Calculated properties

| compound | space group | case | functional | remark | result |
|---|---|---|---|---|---|
| rock salt GaN with Zn on 4.17% of the cation sites and O on 4.17% of the anion sites | - | stress-free, one quasi-random Ga46Zn2N46O2 cell | r²SCAN | the same calculation in r2SCAN+rVV10 missed its lab check | energy relative to the wurtzite phase 902.7 meV per formula unit |
| gaseous HfPhCl3⁺ | - | doublet, cation of: trichloro(phenyl)hafnium | ωB97X-D3(BJ) | - | zero-point energy 2.532 eV |
| Ta(NH2)* + HCl* formation from Ta(HCl)(NH2)* on the (10-11) plane of ε-TaN with a terminating N layer | - | - | RPBE//rev-vdW-DF2 | freeing the products takes more than this barrier; the barrier may be far too high, as the path may not begin at the reactant's lowest pose; a reactant or product has no intact minimum; further bonds break past the saddle | activation barrier from the adsorbed reactant 0.35 eV |
| vacuum-separated Hf0.5Zr0.5O2 (010) slab containing 2 cation planes and constructed from the non-centrosymmetric orthorhombic structure (space group Pca2_1) | - | polarization along the c axis, alternating Hf/Zr layers, coverage of 2 H2O per 27 Å² on each surface | r2SCAN+rVV10 | not checked against measurements | spacing between cation layers 1 and 2 (counted from the surface, mean of both faces) 2.314 Å |
| AlCl3 adsorbed on a bare GaN(10-10) slab | - | undissociated, 1.01 molecules/nm² | ωB97M-V//r2SCAN+rVV10 | not checked against measurements; counts from the monomer, though the vapour can be largely dimers; at best metastable, as a reacted form is lower in r2SCAN+rVV10 | adsorption energy (negative if bound) -3.59 eV |
| Bi-doped SiGe (F-43m, 8.7×10²⁰ cm⁻³, 3.7% of Si sites substituted) | - | ordered alloy, neutral dopants in a periodic supercell, undoped r2SCAN lattice parameters, without SOC | TASK on r2SCAN geometries | not checked against measurements | band velocity relative to the undoped band's (corrected for the array's band folding, at the Fermi surface) 0.95; spectral weight kept by the unfolded band (at the Fermi surface) 93 %; share of the band on Bi (at the Fermi surface) 4.9 %; share of the band on the replaced atom before doping (at the Fermi surface) 1.7 % |
| the reaction SiHI2* → SiI2* + H* on Ni/Si-terminated NiSi(010) (axes b < a < c) | - | - | optB88-vdW//rev-vdW-DF2 | the same calculation in rev-vdW-DF2 missed its lab check; a bond is so stretched that an adsorbate may be little more than its pieces; the barrier may be far too high, as the path may not begin at the reactant's lowest pose | activation barrier from the adsorbed reactant 0.36 eV |
| OH-covered monoclinic HfO2(-111) (2.3 terminal OH nm⁻², 2.3 bridging OH nm⁻²) | - | band of the skeletal bend at Hf bonded to F and six O (mixed with the W-O stretch of O bonded to three Hf and W; the highest in wavenumber of 4 such; one mode per cell) at the reacting site after the step O-H* + WF6 → O-WF5* + HF, 1.3 nm² per periodic cell | rev-vdW-DF2 | such values missed their lab check in r2SCAN+rVV10; the product may have lower forms | harmonic wavenumber 593 cm-1 |
| hexagonal lanthanum oxide | P-3m1 | zirconium replacing lanthanum (ZrLa), total magnetization (μB): 1 for q = 0, 0 for q = -1 | HISS | the host also self-traps holes; such values missed their lab check | emission width at 0 K (hole capture at charge -1) 0.45 eV |
| hafnon (hafnium silicate) | - | phosphorus replacing silicon (PSi), total magnetization (μB): 1 for q = -2, 0 for q = -3 | HSE | one charge is never the lowest (negative U); it has rearranged away from the named sites | transition level above valence band (-2/-3) 5.80 eV; transition level below conduction band (-2/-3) 1.44 eV |
| electron-impact ion-pair formation from gas-phase CoClBr giving CoBr⁺ and Cl⁻ | - | - | CCSD(T)//ωB97X-D3(BJ) | not checked against measurements | thermochemical threshold energy at 0 K 9.29 eV |
| MgF2 (110) surface | - | reaction Mg(acac)* + F* → Mg vacancy + MgF(acac)(g) at a top Mg atom (originally bonded to 5 F), 1.58 nm² slab cell | HSE06-D3(BJ)//r2SCAN+rVV10 | not checked against measurements | desorption energy of the etch product 5.49 eV |
| gas-phase conversion of WO2Cl2 to WO2(NH2NH)Cl via protonolysis by N2H4 with release of HCl | - | - | PW6B95-D3(BJ)//ωB97X-D3(BJ) | the same calculation in ωB97M-V missed its lab check on activation energies | activation enthalpy at 298 K (from separated reactants, singlet path) 12.4 kJ/mol |
| amorphous In-Ga-Zn oxide (In:Ga:Zn = 1:1:2) | - | O atom (bonded to 2 In and 1 Zn; to 2 In, 1 Ga and 1 Zn without the defect; 3.92 Å from the defect) at interstitial H (charge -1; as a hydroxyl; nearest metals Ga at 2.3 Å, Zn at 2.4 Å, Zn at 2.5 Å, Zn at 2.5 Å and In at 3.1 Å) | r²SCAN | such values missed their lab check; a learned potential made the glass; it may ionize in a larger cell; metals trap two of the electrons, and in HSE06 such forms are almost never as stable as charge +1 | quadrupole coupling C_Q of ¹⁷O 4.48 MHz; field-gradient asymmetry η 0.45 |
| first transition state in the aqueous oxidation of the Si-C bond of Si(OSiH3)3-CH3 (a cluster model of a low-k organosilicate) by H2SO5 | - | 3 further explicit waters, etchant at 1 mol/L, its parts already together, multistep oxidation; at this point: Si-O forms and 2 H transfers | ωB97M-V/SMD//B3LYP-D4 | - | Si-C Wiberg bond order (bond to the leaving group) 0.84; intrinsic atomic orbital charge on the central Si 1.79 e; intrinsic atomic orbital charge on the leaving C -0.90 e; Si-O Wiberg bond order (forming bond) 0.24 |
| CH3C(C)CH3(ad) → CH3C(C)CH2(ad) + H(ad) on β-Mo2N(001) (Mo/N-terminated) | - | - | RPBE//rev-vdW-DF2 | - | activation barrier from the adsorbed reactant 0.90 eV |